DFT results

C on Se's site beside C on Se's site in the same plane in free-standing monolayer 2H-WSe2; HSE06 (remark: such values missed their lab check); (2-/-) level relative to the valence band maximum 2.25 eV; (2-/-) level's depth below the conduction band minimum -0.18 eV; Fermi-level position of the -1/-2 charge-state transition, with the vacuum level as zero -3.22 eV
tetragonal strontium titanate, molybdenum atom occupying a titanium lattice site, net spin moment: 2 μB for charge 0, 3 μB for charge -1; HISS (remark: depends on the cell's size; may include a distortion of the host itself; this method missed its lab check); (-/0) level relative to the valence band maximum 3.40 eV; (-/0) level's depth below the conduction band minimum 0.65 eV
luzonite Ga3AlAs4 in P-43m, interstitial Pd, an ordered alloy; r2SCAN with HSE06 band edges (remark: a lower state may be missing; less sure for a partly filled d or f shell; a charge may not be stable); (0/+) level relative to the valence band maximum 0.10 eV; (0/+) level's depth below the conduction band minimum 1.57 eV
Co atom adsorbed on the surface of a freestanding 1T-SnS₂ monolayer; HSE06 (remark: at one charge the adatom has sunk in, nearly as a split interstitial; the defect holds the carrier little better than the perfect sheet does; a charge is only barely stable; such values missed their lab check); (+/2+) level relative to the valence band maximum 0.18 eV; (+/2+) level's depth below the conduction band minimum 2.34 eV; Fermi-level position of the +2/+1 charge-state transition, with the vacuum level as zero -7.26 eV
alpha-quartz SiO2 in P3221, Zr on Si's site next to interstitial Li, net spin 1 μB at charge 0 and 0 μB at charge -1; DD-r2SCAN; (-/0) level relative to the valence band maximum 8.47 eV; (-/0) level's depth below the conduction band minimum 2.11 eV
CuAu-I ordered InGaAs2 in P-4m2, Au on Ga's site, net spin 0 μB at charge 0 and 1 μB at charge -1; HISS (remark: the spin is unsure; this method missed its lab check); (-/0) level relative to the valence band maximum 0.35 eV; (-/0) level's depth below the conduction band minimum 0.60 eV
B-tantalum pentoxide, germanium atom occupying a tantalum lattice site; r2SCAN with HSE06 band edges (remark: a charge may not be stable; the host's gap is unsure; this method missed its lab check); (3-/-) level relative to the valence band maximum 4.41 eV; (3-/-) level's depth below the conduction band minimum 0.33 eV
zinc-blende Si₀.₅Ge₀.₅, vacancy–phosphorus defect pair (V_Ge–P_Ge), ordered alloy, total magnetic moment 0 μB for q = +1 and 1 μB for q = 0, metastable configuration for q = 0; HISS (remark: the same atoms are lower as another defect; this method missed its lab check); (0/+) level relative to the valence band maximum 0.22 eV; (0/+) level's depth below the conduction band minimum 1.13 eV
wurtzite beryllium oxide in P6₃mc, cadmium atom occupying a beryllium lattice site; DD-RSH-CAM (remark: the host's gap may be too wide); (+/2+) level relative to the valence band maximum 0.80 eV; (+/2+) level's depth below the conduction band minimum 10.86 eV; (0/+) level relative to the valence band maximum 1.54 eV; (0/+) level's depth below the conduction band minimum 10.13 eV
rhombohedral barium titanate, calcium atom occupying a titanium lattice site; DD-RSH-CAM; (2-/0) level relative to the valence band maximum 1.55 eV; (2-/0) level's depth below the conduction band minimum 3.64 eV
Al on W's site beside a vacancy of S in free-standing monolayer 2H-WS2; r2SCAN+rVV10 + spin-orbit coupling (remark: such values missed their lab check); (2-/-) level relative to the valence band maximum 2.09 eV; (2-/-) level's depth below the conduction band minimum -0.38 eV; Fermi-level position of the -1/-2 charge-state transition, with the vacuum level as zero -3.63 eV
β-silicon nitride, carbon–carbon defect pair (C_Si–C_Si), lowest-energy structure taken separately for each charge; HSE06 (remark: the pair may not be bound; not checked against measurements); (0/+) level relative to the valence band maximum 1.34 eV; shift per unit pressure of the (+1/0) defect level measured from the valence band edge, ET − EV 34 meV/GPa; ∂(E_CBM − ε(+1/0))/∂P -21 meV/GPa